Calculated properties

Pb$_{2}$ZrTiO$_{6}$ in I4mm by GGA-PBEsol → enthalpy of formation -2.45 eV atom⁻¹